Compound & Symmetry & System & Theory & Remark & Result & experiment \\
\hline
monoclinic calcium aluminum phosphide CaAl$_5$P$_3$ & P2$_1$/m & - & r2SCAN & - & decomposition energy ΔE$_d$ (compound minus competing phases) 62 meV/atom & - \\
rhombohedral gold rhodium oxide AuRhO$_2$ & R$\bar{3}$m & (01$\bar{1}$2) face & r2SCAN & - & surface energy γ 1.17 J/m^2 & - \\
triclinic bismuth molybdenum oxide BiMoO$_4$ & P$\bar{1}$ & - & r2SCAN+rVV10 & - & density 7.37 g/cc; decomposition energy ΔE$_d$ (compound minus competing phases) 100 meV/atom; atomization energy per atom 5.12 eV atom⁻¹ & - \\
monoclinic CuAlTeSe & Cc & - & HSE06 & - & calculated band-gap energy 2.17 eV & - \\
In2Sn2O5 & C2/c & - & r2SCAN+rVV10 & - & mean atomic volume 16.1 Å3/atom & - \\
Na2CdZnBr4 & I-42m & (101) surface & r2SCAN & - & surface energy γ 0.03 J/m^2 & - \\
tetragonal Ni$_2$Pd$_3$ intermetallic & P4/nmm & (105) face & PBEsol & - & vacuum work function 5.21 eV & - \\
tetragonal manganese tantalum nitride MnTaN & P4/nmm & - & PBEsol & - & calculated band-gap energy 0.00 eV & - \\
triclinic VMoCoAgZnSi & P1 & - & r2SCAN & the magnetic order is undecided & largest atom-resolved magnetic moment 1.44 Bohr magnetons; absolute value of the spin polarization at E$_F$ 2 % & - \\
cubic Nb$_3$Zn intermetallic & Pm$\bar{3}$n & (310) face & r2SCAN & - & vacuum work function 3.95 eV & - \\
rhombohedral chromium oxide Cr$_2$O$_3$ & R32 & - & HSE06 & - & formation energy -2.32 eV atom⁻¹ & Cr2O3 (R-3c): formation enthalpy = -1139.7 kJ/mol (298 K) \\
monoclinic Ag$_2$HfGeO$_5$ & P2$_1$/c & - & r2SCAN+rVV10 & - & calculated direct band gap 1.58 eV & - \\
NaLiSn2 & R-3m & (10-11) surface & r2SCAN & perhaps lowered by a distortion & surface energy γ 0.45 J/m^2 & - \\
orthorhombic indium molybdenum oxide In$_2$MoO$_5$ & Cmcm & - & r2SCAN+U & - & formation energy -1.89 eV atom⁻¹ & - \\
orthorhombic Ta$_{24}$Os$_5$Au$_3$ intermetallic & C222 & (010) face & r2SCAN & - & surface energy γ 2.97 J/m^2 & - \\
orthorhombic lanthanum tin oxide La$_2$SnO$_5$ & Pnma & - & r2SCAN+rVV10 & - & net spin moment 0.00 μB/atom & - \\